Computed values

rev-vdW-DF2 run on atomic I on Ir (111) pre-dosed with Me-amd at 2.5 nm⁻², 1.61 nm² cell, Me-amd: N,N'-dimethylacetamidinate finished: shortest bond from adsorbate I to surface Ir = 2.74 Å